| Formula | Symmetry | Case | Functional | Remark | Result |
|---|---|---|---|---|---|
| lone copper adatom at an A step on Cu(111) whose edge has magnesium in every second site | - | - | transition-state theory on RPBE with r2SCAN+rVV10's prefactor | the same calculation in r2SCAN+rVV10 missed its lab check on barriers; the adatom is metastable, as it's lower once it enters or rearranges the surface; the added element's arrangement is assumed | per-path rate constant for hopping along the foot of the step at 25 °C 1.5e+07 s⁻¹; per-path rate constant for hopping along the foot of the step at 100 °C 1.8e+08 s⁻¹; per-path rate constant for hopping along the foot of the step at 250 °C 2.9e+09 s⁻¹; per-path rate constant for hopping along the foot of the step at 400 °C 1.4e+10 s⁻¹ |
| amorphous Ga<sub>2</sub>O<sub>3</sub> (a-Ga<sub>2</sub>O<sub>3</sub>) | - | Ga atom (bonded to 4 O; 3.93 Å from the defect) at an O vacancy holding one H (charge -1; as H on metal; the missing O was bonded to 4 Ga; nearest metals Ga at 1.9 Å, Ga at 2.1 Å, Ga at 2.2 Å, Ga at 2.3 Å and Ga at 3.2 Å) | r2SCAN | such values missed their lab check; a learned potential made the glass; metals trap two of the electrons, and in HSE06 such forms are almost never as stable as charge +1 | nuclear quadrupole coupling constant C_Q of ⁷¹Ga 12.4 MHz; quadrupolar asymmetry 0.52 |
| 3C-SiC | F-43m | interstitial H neighboring a Si-site vacancy, 3C polytype, q = 0, S = 3/2, near-C3v symmetry | DD-PBE0 on HSE06 geometries | such values missed their lab check; a state with opposed spins is lower; not HSE06's ground state; not corrected for spin contamination | ZFS parameter D (spin-spin only) 1252 MHz; unsigned ZFS E value (electron spin dipolar term only) 0.00 MHz |
| the aqueous cleavage of the Si-C bond of Si(OH)3-CH2CH2SiH3 (a cluster model of SiC or SiCO) by acid hydrolysis with H3O⁺ | - | 3 further explicit waters, etchant at 1 mol/L, an alternative to the lowest path found, direct path with no adduct | r2SCAN-D4/SMD//B3LYP-D4 | this method missed its lab check; probably too high, as the hydronium must stay beside the bond | free energy of activation ΔG<sub>act</sub> (25 °C, max. rise from reactants or any prior minimum) 195.2 kJ mol⁻¹ |
| anatase TiO<sub>2</sub> | I4<sub>1</sub>/amd | N incorporated on the O sublattice, charge +2, spin 1/2, about Cs symmetry, nucleus: Ti with 5 O at 1.84 to 1.96 Å and 1 N at 2.08 Å, 2.08 Å from the atom with the most spin | HSE06 | this charge is never the stable one | isotropic part of the ⁴⁷Ti hyperfine tensor 2.44 MHz; A<sub>dip</sub>(⁴⁷Ti) (A∥ = A<sub>iso</sub> + 2A_dip) 0.20 MHz; ⁴⁷Ti quadrupolar coupling constant 36.0 MHz; η<sub>EFG</sub> 0.33; spin-up minus spin-down electron count in the atom's Voronoi cell -0.009 electrons; s-projected spin magnetization within the atom's PAW sphere -0.001 electrons |
| Al on Hf's site in a stack of amorphous HfO2 between TaN(001) electrodes with 4.8 more O per nm² | - | 2.7 Å from the electrode's outer plane at interface 1, at a site bonded to 1 N + 6 O, 8.0×10¹³ per cm² | LAK | one site in one model; includes a wider rearrangement of the stack; only its sign was checked against measurements | ΔSBH for electrons (positive = increase in effective work function) 0.11 eV |
| AlH<sub>2</sub>Br* on γ-TiAl(110) with Al termination | - | - | r2SCAN+rVV10//rev-vdW-DF2 | the same calculation in rev-vdW-DF2 missed its lab check on binding energies; a bond is so stretched that an adsorbate may be little more than its pieces; the slab's lower magnetic state isn't used | G<sub>ads</sub> (harmonic), 10 Pa, 200 °C -1.09 eV; G<sub>ads</sub> (harmonic), 10 Pa, 300 °C -0.82 eV; G<sub>ads</sub> (harmonic), 10 Pa, 400 °C -0.56 eV |
| Ge-doped tetragonal ZrO<sub>2</sub> (P42/nmc) with 6.25% of the cation sites substituted | - | coherent with the (111) plane of the polar phase at +2% biaxial strain, in its own most stable orientation, one SQS supercell (Zr<sub>30</sub>Ge<sub>2</sub>O<sub>64</sub>) | r2SCAN+rVV10 | this method missed its lab check; the tetragonal cell is distorted, and is tetragonal only on average | ε<sub>r</sub>^S (static, mean) 36.1; static permittivity normal to the film at fixed strain, with its fourfold axis at about 55° to the film's normal 28.0; ε<sub>min</sub>^S (static, smallest principal value) 19.2; intermediate principal clamped static permittivity ε^S 34.0; maximum principal static dielectric constant, strain-clamped 55.0 |
| AlCl<sub>2</sub>* → AlCl* + Cl* on W(110) | - | - | optB88-vdW//rev-vdW-DF2 | the same calculation in rev-vdW-DF2 missed its lab check; a pose with a barely broken bond is lower | transition-state energy relative to the adsorbed reactant 0.02 eV |
| intermediate in the aqueous cleavage of the Si-O bond of Si(OH)3-OAs(OH)2 (a cluster model of arsenic-doped oxide) by F⁻ | - | 3 further explicit waters, etchant at 1 mol/L, associative path; at this point: adduct | ωB97M-V/SMD//B3LYP-D4 | - | WBI(Si–O_leaving) 0.56; IAO atomic charge at the Si centre 1.88 e; leaving-oxygen IAO charge -0.94 e; Wiberg bond index (WBI) for the new Si-F bond 0.46 |
| gaseous Mg(vinyl)2 | - | name: divinylmagnesium | r2SCAN-D4//ωB97X-D3(BJ) | not checked against measurements | first vertical ionization energy 8.34 eV; AIE 8.13 eV; EA_ad 0.42 eV; VDE of the anion 0.93 eV |
| MoSi<sub>2</sub> | - | (3 2 -1) free surface, C11b structure, unreconstructed, vicinal to (110), third lowest-energy edge termination in PBEsol at midway chemical potentials, whose least coordinated atom is Mo with 5 neighbours, with 1 fewer Si atom per period than the crystal and its terraces would have | LDA on rescaled PBEsol geometries | not checked against measurements | surface energy per unit area (chemical potentials midway between the pure elements' limits) 3.05 J/m² |